Calculated properties

We ran a mean-field microkinetic model on rev-vdW-DF2 (worse than guessing on published processes) on the CpRh(C2H4)2/purge/NH3/purge sequence for thermal Rh ALD on Rh(100) (doses: 10 Pa for 2 s then 100 Pa for 10 s, with 5 s purges) (remark: this model missed its lab check; the precursor already loosens a ligand as it lands; the model has no sink for the precursor's carbon, so any that stays limits growth; saturation is unsure, as dense layers rebuild the surface; no growth of Rh, with solid C favoured; that may be false, as this functional puts deposition too far uphill) and found that its net Rh growth per cycle (100 °C) is 0.00 atoms/nm², its net Rh growth per cycle (200 °C) is 0.00 atoms/nm², its net Rh growth per cycle (300 °C) is 0.00 atoms/nm² and its net Rh growth per cycle (400 °C) is 0.068 atoms/nm².